DFT results

At the PBEsol level, InRh₄Mg₅ [P4/mmm] shows a lowest zone-center optical phonon frequency (negative if imaginary) of 59.28 cm-1.
According to PET-OMat-S (machine-learned potential), AlGa₂PAs₂ [Imm2] has a lowest zone-center optical phonon frequency (negative if imaginary) of 75.61 cm-1.
According to PET-OMat-S (machine-learned potential), Ni₃CoRu₂ [P3m1] has a lowest zone-center optical phonon frequency (negative if imaginary) of 75.46 cm-1.
According to PBEsol, EuZnSbF [P4/nmm] has a lowest zone-center optical phonon frequency (negative if imaginary) of 50.28 cm-1.
According to PBEsol, Ga₂Ba₃Si₄ [C2/m] has a lowest zone-center optical phonon frequency (negative if imaginary) of 36.21 cm-1.
According to PET-MAD-S 1.6 (machine-learned potential), ZrSc₄Mg [P4/mmm] has a lowest zone-center optical phonon frequency (negative if imaginary) of 76.68 cm-1.
At the PET-OMAD-S+D3(BJ) (machine-learned potential) level, In₂Hf₆S [Fm3̄m] shows a lowest zone-center optical phonon frequency (negative if imaginary) of 49.53 cm-1.
At the PBEsol level, Ba4N2HBr [R-3m] shows a lowest zone-center optical phonon frequency (negative if imaginary) of 22.33 cm-1.